HSE06 run on monoclinic ZrO2 (space group P21/c), Mg–Ga defect pair (Mg_Zr–Ga_Zr) (remark: the host may rearrange around Ga_Zr–Mg_Zr(-1)) finished: metastable (1-/2-) CTL above the VBM = 2.27 eV, metastable (1-/2-) CTL below the CBM = 2.94 eV